Calculated properties

A neutral Pd vacancy (site 4 of 4) in Nb2Pd9Bi (P4/mmm) (24-atom cell, from the pure elements) was studied in PET-OMat-S (machine-learned potential), where its defect formation enthalpy ΔHf equals 1.35 eV.
Within HSE, Y₂Pt₃CuGa₄ (P4̄m2) is found to have a density of states N(E) averaged over approximately EF ± 0.4 eV of 0.431 states/eV per atom.
Within vdW-DF, HfPtGe (P31m) is found to have a density of states N(E) averaged over approximately EF ± 0.4 eV of 0.406 states/eV per atom.
Within BEEF-vdW, MnSbTe (P21/c) is found to have a net spin moment of 0.48 μB/atom.
Within PET-OMat-S (machine-learned potential), Mo substituting for V in VFe4AlSi2 (R-3m) (1 in 4) is found to have a substitution energy of 1.45 eV.
I on the Se site (3-fold site) in CuBSe₂ (C2/m) (1 in 16) was studied in MS-PBEl, where its density of states N(E) averaged over approximately EF ± 0.4 eV equals 0.244 states/eV per atom.
Within MACE-MPA-0 (machine-learned potential), La₃BiIn₄O₁₂ (Pm) is found to have a Hill shear modulus of 54.43 GPa, a Young's modulus E in the Hill approximation of 144.1 GPa, a maximum phonon frequency at Γ (simulation cell) of 558.1 1/cm, an E_mix (ref. BiInO₃ and LaInO₃, both Pnma) of 1.119 meV per atom, a Voigt-Reuss-Hill Poisson ratio ν_VRH of 0.324 and a longitudinal acoustic velocity (polycrystalline average) of 5.318 km/s.
Within r²SCAN, the (001) surface of TiPd8 (I4/mmm) (5.8 Å film) is found to have a work function φ of 4.77 eV.
Cu₂Bi₂O₂SSe (P4mm) was studied in r²SCAN+D3(BJ), where its E_f equals -0.78 eV/atom.
The (100) surface of MgZn2Se3 (I-4m2) (10.1 Å film) was studied in GGA-PBEsol, where its calculated Eg equals 1.99 eV.
A neutral O interstitial in Y2CN2O2 (P63/mmc) (42-atom cell) was studied in vdW-DF3-opt2, where its calculated width of the largest electronic gap close to EF equals 3.081 eV and its calculated occupied-unoccupied gap equals 3.081 eV.
Within r²SCAN, YIr₂B₂ (Fddd) is found to have a density of states N(E) averaged over approximately EF ± 0.2 eV of 0.429 states/eV per atom.